DFT results

Compound	Symmetry	System	Functional	Mean radial shift ⟨Δr⟩ of the defect's first neighbours (negative if inward) [angstrom]	Maximum change in position of a host atom [angstrom]
Hf2PdNi3Al2	P3m1	neutral Hf-on-Pd antisite, 32-atom cell	r2SCAN meta-GGA	0.071	0.233
Ta2Nb4C3N3	P-3m1, #164	neutral niobium vacancy (site 1 of 2), 48-site supercell	r2SCAN meta-GGA	0.034	0.149
Mo2S3Se	Pmc21, #26	neutral sulfur vacancy (site 2 of 3), 24-site supercell	r2SCAN+D3(BJ)	-0.024	0.039
In10Sn4Bi	I4/m, #87	neutral indium vacancy (10-fold site), 30-site supercell	DFT (PBEsol)	-0.074	0.271
Mn2Ni5Si	Pbam	neutral Ni-on-Mn antisite, 32-atom cell	DFT (PBEsol)	-0.015	0.089
Pt4Cu2Al9	P3m1, #156	neutral platinum vacancy (site 3 of 4), 45-site supercell	r2SCAN meta-GGA	-0.033	0.120
hcp Ba	P63/mmc	neutral Ba vacancy, 36-atom cell	r2SCAN meta-GGA	-0.039	0.048
Pd3Sn	I4/mmm, #139	neutral tin on the palladium site (site 2 of 2), 32-site supercell	r2SCAN meta-GGA	0.020	0.174